Simulation summary

compound & space group & system & functional & remark & result \\
\hline
Hf2Zr2Si3Ge & Pm & +2.4% biaxial strain in the (001) plane, other dimensions held & PBE & - & near-Fermi-level density of states (DOS, window half-width ≈ 0.2 eV) 0.284 states/eV per atom \\
IrMo & Pm$\bar{3}$m & - & r2SCAN & - & near-Fermi-level density of states (DOS, window half-width ≈ 0.2 eV) 1.821 states/eV per atom; average v$_{F}$ 4.230 10⁵ m/s; energy relative to the P$\bar{3}$m1 phase 228.4 meV/atom \\
NbCrC & P2/m & - & SCAN & - & near-Fermi-level density of states (DOS, window half-width ≈ 0.2 eV) 0.575 states/eV per atom \\
Si$_{2}$CGe & Cm & - & PBE & - & near-Fermi-level density of states (DOS, window half-width ≈ 0.2 eV) 0.112 states/eV per atom \\
Mo$_{3}$TiCN$_{3}$ & P3m1 & [1$\bar{1}$00]–[0001] shear strain: +2.25% & MS2 & - & near-Fermi-level density of states (DOS, window half-width ≈ 0.2 eV) 0.311 states/eV per atom \\
VZr$_{2}$N$_{3}$ & P$\bar{6}$m2 & - & PBEsol & - & near-Fermi-level density of states (DOS, window half-width ≈ 0.2 eV) 0.625 states/eV per atom \\
HfTiCN & R3m & fixed TiTaCN cell & LDA & - & near-Fermi-level density of states (DOS, window half-width ≈ 0.2 eV) 0.292 states/eV per atom; average v$_{F}$ 6.807 10⁵ m/s \\
Pt$_{2}$FeMn & I$\bar{4}$m2 & - & PBEsol & - & near-Fermi-level density of states (DOS, window half-width ≈ 0.2 eV) 0.723 states/eV per atom; average v$_{F}$ 3.121 10⁵ m/s; spin polarization ratio near the Fermi energy 55.40 %; maximum local spin moment 3.379 μ_B \\
VN & P$\bar{6}$m2 & fixed NbN cell & PBE & doubtful & near-Fermi-level density of states (DOS, window half-width ≈ 0.2 eV) 0.193 states/eV per atom \\
RuHfSn$_{2}$O$_{6}$ & P4/mmm & under 16 GPa pressure & revPBE & - & near-Fermi-level density of states (DOS, window half-width ≈ 0.2 eV) 0.356 states/eV per atom; spin polarization ratio near the Fermi energy 9.23 %; maximum local spin moment 0.579 μ_B \\
InSb & P$\bar{6}$m2 & - & PBEsol & - & near-Fermi-level density of states (DOS, window half-width ≈ 0.2 eV) 0.483 states/eV per atom \\
VNbS$_{3}$Te & P3m1 & - & PBE+D3(BJ) & - & near-Fermi-level density of states (DOS, window half-width ≈ 0.2 eV) 0.585 states/eV per atom; spin polarization ratio near the Fermi energy 3.99 %; maximum local spin moment 0.691 μ_B \\
ordered Al$_{0.5}$In$_{0.5}$Cu & P2/m & - & AM05 & - & near-Fermi-level density of states (DOS, window half-width ≈ 0.2 eV) 0.343 states/eV per atom; average v$_{F}$ 10.14 10⁵ m/s \\
ordered Mg$_{0.5}$Cd$_{0.5}$ScV & Cmmm & (001) in-plane biaxial strain of +2.4%, no out-of-plane cell relaxation & LAK & - & near-Fermi-level density of states (DOS, window half-width ≈ 0.2 eV) 0.504 states/eV per atom \\
Co$_{4}$ZrSrGe$_{4}$ & C2/m & ε$_{biax}$ = +0.75% in the (010) plane & PBE & - & near-Fermi-level density of states (DOS, window half-width ≈ 0.2 eV) 0.649 states/eV per atom \\
SnNbSr$_{2}$O$_{6}$ & P4/mmm & - & PBE & - & near-Fermi-level density of states (DOS, window half-width ≈ 0.2 eV) 0.318 states/eV per atom \\
MoPtSe$_{2}$Te$_{2}$ & P3m1 & - & PBEsol & - & near-Fermi-level density of states (DOS, window half-width ≈ 0.2 eV) 0.522 states/eV per atom \\
L11 CuPt & - & - & MS2 & - & near-Fermi-level density of states (DOS, window half-width ≈ 0.2 eV) 0.429 states/eV per atom; average v$_{F}$ 7.410 10⁵ m/s; energy relative to the P3m1 phase -55.22 meV/atom \\
HfV3Si4 & Pmm2 & +2% biaxial strain in the (100) plane & r2SCAN & - & near-Fermi-level density of states (DOS, window half-width ≈ 0.2 eV) 0.589 states/eV per atom \\
GeIn$_{2}$Te$_{4}$ & - & atomically thin sheet & LDA & doubtful & near-Fermi-level density of states (DOS, window half-width ≈ 0.2 eV) 0.220 states/eV per atom \\
AlRu$_{2}$Ti & P4/mmm & +3% [001] uniaxial strain, lateral dimensions fixed & PBE+SOC & - & near-Fermi-level density of states (DOS, window half-width ≈ 0.2 eV) 0.619 states/eV per atom; average v$_{F}$ 3.780 10⁵ m/s \\
Pd$_{3}$IrSi$_{4}$ & Pm & - & LDA & - & near-Fermi-level density of states (DOS, window half-width ≈ 0.2 eV) 0.239 states/eV per atom \\
V$_{2}$Se$_{5}$ & P2/m & under 3 GPa pressure & LDA & - & near-Fermi-level density of states (DOS, window half-width ≈ 0.2 eV) 0.798 states/eV per atom; spin polarization ratio near the Fermi energy 8.43 %; maximum local spin moment 0.334 μ_B \\
VY$_{2}$As$_{2}$O$_{2}$ & P$\bar{6}$m2 & under 2.5 GPa pressure & r2SCAN & - & near-Fermi-level density of states (DOS, window half-width ≈ 0.2 eV) 0.260 states/eV per atom; spin polarization ratio near the Fermi energy 94.98 %; maximum local spin moment 1.889 μ_B \\